First-principles data

Q: What does GLLB-SC give for a nanosheet of Cl2InTe2Y (+1.2% biaxial strain in its plane)?
A: The average electron effective mass is 0.86 m₀.

Task: estimate the PBE result for Ba3O9SnTi2 (Cmmm, #65) (-3% biaxial strain in the (001) plane) (remark: doubtful).
Answer: average electron effective mass 1.56 m₀

Task: estimate the PBEsol result for 21R-silicon carbide (-0.75% uniaxial strain along [1-100]).
Answer: average electron effective mass 0.51 m₀
Measurements on unstrained SiC (phase not stated) find an electron mass of 0.6 m_e.

Task: estimate the LDA result for Mg4Zn3O7 (Cm).
Answer: average electron effective mass 0.28 m₀